Computed values

r2SCAN meta-GGA run on Ni₃Pt in #47 finished: interband imaginary permittivity ε″ at 3 eV = 11, interband imaginary permittivity ε″ at 5 eV = 4.9
r2SCAN+rVV10 shifted to the HSE06 gap run on MgPuI₆ in #162 finished: zero-frequency electronic refractive index = 2.27, electronic part of the relative permittivity (εel) = 5.15, real refractive index (589 nm) = 2.29, Δn (long-wavelength limit) = 0.118, birefringence Δn at 589 nm = 0.336, direct absorption onset at α = 1 μm⁻¹ = 1.46 eV
r2SCAN+rVV10 run on Ba₂CaSnS₄ in #10 finished: convex hull distance ΔE_hull = 99 meV/atom, cohesive energy per atom = 4.70 eV per atom, crystal density = 4.16 g/cm^3, spin-orbit-corrected formation energy per atom = -1.897 eV per atom
r2SCAN+U run on Sc₂AlMoO₆ in #146 finished: formation enthalpy = -3.25 eV per atom
r2SCAN meta-GGA run on Ti₃Ni₄As₄ in #121 finished: calculated direct band gap = 1.02 eV
r2SCAN meta-GGA run on YCu₂In in #194 finished: reflectance trough wavelength = 660 nm, R_min at the reflectivity dip = 36 %
r2SCAN+rVV10 shifted to the HSE06 gap run on C₁₆H₁₁N₃ in #2 finished: zero-frequency electronic refractive index = 1.86, electronic part of the relative permittivity (εel) = 3.45, real refractive index (589 nm) = 1.93, Δn (long-wavelength limit) = 0.419, birefringence Δn at 589 nm = 0.499, reciprocal dispersive power = 15
r2SCAN+rVV10 run on SrCaPo2 in R-3m finished: average Bader volume per Sr atom = 21.0 Å3, average Bader volume per Ca atom = 15.6 Å3, average Bader volume per Po atom = 55.4 Å3
r2SCAN+rVV10 run on simple cubic polonium finished: interband imaginary permittivity ε″ at 0.5 eV = 9.9, interband imaginary permittivity ε″ at 0.75 eV = 2.6, interband imaginary permittivity ε″ at 1 eV = 1.1, interband imaginary permittivity ε″ at 1.25 eV = 0.55, interband imaginary permittivity ε″ at 1.5 eV = 0.32, interband imaginary permittivity ε″ at 2 eV = 0.14
r2SCAN meta-GGA run on KSr₄(BO₃)₃ in #40 finished: electron effective mass me* along the b direction = 0.47 mₑ, me*[100] = 0.50 mₑ, me* along c = 0.59 mₑ
HSE06 hybrid DFT run on MgCoF₆ in #163 finished: calculated band gap = 3.53 eV
r2SCAN meta-GGA run on Na₂MgZnF₆ in #14 finished: Zn 3d orbital occupancy per atom = 10, occupied Zn 3d band centre relative to the VBM = -2.36 eV, F 2p orbital occupancy per atom = 5.8, occupied F 2p band centre relative to the VBM = -1.99 eV